Eu-doped orthorhombic Pbcn HfO2 with 6.25% of cation sites doped and charge-compensating O vacancies on 1.56% of O sites, fully relaxed, single Hf30Eu2O63 SQS by r²SCAN+rVV10 → effective coordination of Eu atoms 5.7, mean interatomic distance from Eu to its bonded neighbors 2.292 Å, effective coordination of Hf atoms 5.7, mean interatomic distance from Hf to its bonded neighbors 2.079 Å, effective coordination of O atoms 2.9, mean interatomic distance from O to its bonded neighbors 2.085 Å
H3O⁺-promoted hydrolysis of the Si–N bond of the Si3N4 model cluster SiF3-NHSiH3 in water, plus 6 explicit H2O, etchant conc. 1 M, proceeding associatively by ωB97M-V/SMD//B3LYP-D4 (remark: this method missed its lab check) → G(INT3, adduct) − G(separated reactants) at 25 °C -8.8 kJ/mol, ΔGPC relative to isolated reactants (T = 25 °C) -37.7 kJ/mol